First-principles data

We ran transition-state theory on HSE06-D3(BJ)//r2SCAN+rVV10 on the reaction O-H* + Ru(EtCp)2 → O-Ru(EtCp)* + EtCpH (Ru(EtCp)2 = bis(ethylcyclopentadienyl)ruthenium) at a full inhibitor layer of bis(dimethylamino)dimethylsilane (bound by SiMe2(NMe2)2 + H* → SiC4H12N* + C2H7N; 2.0 per nm²), less one molecule per cell, on beta-Si3N4 (0001) with 6.0 OH and 6.0 NH groups per nm² (1.50 nm² cell, gas at 10 Pa) (remark: not checked against measurements; from a constrained structure, not a true saddle; the slab has a lower form; with estimated vibrations) and found that its log10(net TOF / s⁻¹) at 150 °C, without competing reactions is -16.2, its log10(net TOF / s⁻¹) at 250 °C, without competing reactions is -12.1 and its log10(net TOF / s⁻¹) at 350 °C, without competing reactions is -9.3.